DFT results

* C8H12N2O6 [P21]: r2SCAN+rVV10 occupation n_2p per C atom 2.5, band center ε_2p − E_VBM of occupied C states -5.36 eV, occupation n_1s per H atom 0.6, band center ε_1s − E_VBM of occupied H states -6.23 eV, occupation n_2p per O atom 4.7, band center ε_2p − E_VBM of occupied O states -3.45 eV
* chromium manganese nitride (CrMn3N) [Pmn2_1, no. 31]: r2SCAN occupation n_3d per Cr atom 5.0, centroid of the occupied Cr 3d PDOS (EF = 0) -2.34 eV, occupation n_3d per Mn atom 5.5, centroid of the occupied Mn 3d PDOS (EF = 0) -3.29 eV, occupation n_2p per N atom 4.4, centroid of the occupied N 2p PDOS (EF = 0) -6.09 eV
* Ti2Fe2Ni2GaAl [P-4m2]: r2SCAN plasma energy 3.41 eV, rms electron group velocity at EF 3.66 ×10⁵ m/s, ρλ 15.9 ×10⁻¹⁶ Ω m², lowest plasma frequency ωp 3.40 eV, maximum plasma energy ħω_p 3.41 eV, product of resistivity and electron mean free path along the most favourable axis 15.4 ×10⁻¹⁶ Ω m²
* gold indium germanide (Au8In3Ge2) [C2/m, no. 12]: r2SCAN interband ε2 at 0.5 eV 130, interband ε2 at 0.75 eV 84, interband ε2 at 1 eV 57, interband ε2 at 1.25 eV 43, interband ε2 at 1.5 eV 33, interband ε2 at 2 eV 20
* Sc4Mg3Pd [P4/mmm]: r2SCAN interband ε2 at 0.5 eV 62, interband ε2 at 0.75 eV 34, interband ε2 at 1 eV 21, interband ε2 at 1.25 eV 18, interband ε2 at 1.5 eV 18, interband ε2 at 2 eV 13
* IST [Immm, no. 71]: r2SCAN+rVV10 electric field gradient Vzz at Sb -3.04 ×10²¹ V/m², quadrupole asymmetry parameter for antimony 0.86, magnitude of the Sb quadrupole coupling constant 39.9 MHz, highest pure quadrupole resonance frequency of antimony 10.8 MHz
* hafnium titanium tin carbide (HfTi2SnC) [P4/mmm, no. 123]: r2SCAN occupation n_5p per Sn atom 3.1, centroid of the occupied Sn 5p PDOS (EF = 0) -3.48 eV, occupation n_2p per C atom 3.4, centroid of the occupied C 2p PDOS (EF = 0) -3.95 eV
* C24H40O6 [P-1]: r2SCAN+rVV10 occupation n_2p per C atom 2.9, band center ε_2p − E_VBM of occupied C states -4.33 eV, occupation n_1s per H atom 0.7, band center ε_1s − E_VBM of occupied H states -4.73 eV, occupation n_2p per O atom 4.6, band center ε_2p − E_VBM of occupied O states -3.84 eV
* C12H12Cl4N2Pd [P-1, no. 2]: r2SCAN+rVV10 Bader partial charge averaged over N sites -1.36 e, Bader partial charge averaged over H sites 0.20 e, Bader partial charge averaged over Pd sites 0.68 e, Bader partial charge averaged over C sites 0.17 e, Bader partial charge averaged over Cl sites -0.57 e
* C18H12CoN2S2 [P2_1/c, no. 14]: r2SCAN+rVV10 Bader partial charge averaged over N sites -1.33 e, Bader partial charge averaged over H sites 0.06 e, Bader partial charge averaged over Co sites 1.10 e, Bader partial charge averaged over C sites 0.08 e, Bader partial charge averaged over S sites -0.34 e
* AgTlB2Cl8 [R-3, no. 148]: r2SCAN+rVV10 shifted to the HSE06 gap energy at which direct absorption first reaches 1 per micrometre 5.87 eV, calculated blueshift of the absorption onset from the bandgap 0.30 eV, energy at which direct absorption first reaches 10 per micrometre 6.39 eV, direct-transition absorption coefficient α(589 nm) 0.00 per μm, maximum theoretical PV efficiency for a 0.5-micrometer-thick absorber (direct absorption only) 0.0 %
* Ru2I5Br [Amm2]: r2SCAN+rVV10 spectral reflectance R(λ) at 450 nm 28 %, spectral reflectance R(λ) at 550 nm 34 %, spectral reflectance R(λ) at 633 nm 31 %, spectral reflectance R(λ) at 650 nm 31 %
* HfMn6Co6 [Immm]: r2SCAN electric field gradient Vzz at Hf 6.46 ×10²¹ V/m², quadrupole asymmetry parameter for hafnium 0.12, magnitude of the Hf quadrupole coupling constant 526 MHz, highest pure quadrupole resonance frequency of hafnium 113 MHz
* C8H9ClO2 [Pnma, no. 62]: r2SCAN+rVV10 occupation n_3p per Cl atom 5.1, band center ε_3p − E_VBM of occupied Cl states -3.68 eV
* sodium copper gold fluoride (Na2CuAuF8) [P-1, no. 2]: r2SCAN shifted to the HSE06 gap refractive index in the long-wavelength limit 1.58, electronic part of the relative permittivity (εel) 2.51, RI at 589 nm 1.61, optical birefringence (λ → ∞) 0.272, birefringence at 589 nm 0.304, V-number 26
* La5Ru3Zn2 intermetallic [I2_13, no. 199]: r2SCAN 400–700 nm absorption cross section per volume of a sphere in water in the small-particle limit 12 μm²/μm³, 700–1350 nm absorption cross section per volume of a sphere in water in the small-particle limit 3.7 μm²/μm³
* BaSrPt4Sn2 intermetallic [P-6m2, no. 187]: r2SCAN ΔEf -0.80 eV atom⁻¹
* Ba3Mg2 intermetallic [P-3m1, no. 164]: r2SCAN unscreened Drude plasma energy 2.53 eV, ħω of the lowest plasmon 7.19 eV, −ε′/ε″ (633 nm) 0.03, percentage of solar radiation absorbed by an opaque slab 47 %, visible light transmission (VLT) through a 10 nm film 42 %, bandwidth of hyperbolic dispersion 0.00 eV
* rubidium radium vanadium sulfide (RbRaVS4) [P2_1/m, no. 11]: HSE06 calculated band gap 2.56 eV
* Lu4N2S3 [C2/m, no. 12]: HSE06 calculated Eg (direct) 2.44 eV, calculated SOC-corrected band gap 2.37 eV
* LiSrVF6 [P312]: r2SCAN+U volume 13.6 Å³/atom
* NbV2Ir intermetallic [Ama2, no. 40]: r2SCAN Nb 4d contribution to N(EF) in states per eV per Nb atom 0.37, V 3d contribution to N(EF) in states per eV per V atom 0.65, Ir 5d contribution to N(EF) in states per eV per Ir atom 0.23
* SnRbBr2Cl [I4/mcm, no. 140]: r2SCAN+rVV10 shifted to the HSE06 gap refractive index in the long-wavelength limit 2.23, electronic part of the relative permittivity (εel) 4.98, RI at 589 nm 2.49, optical birefringence (λ → ∞) 0.080, birefringence at 589 nm 0.136, energy at which direct absorption first reaches 1 per micrometre 1.46 eV
* sodium lithium zinc hydride (NaLiZn2H6) [C2/c, no. 15]: HSE06 calculated band gap 4.20 eV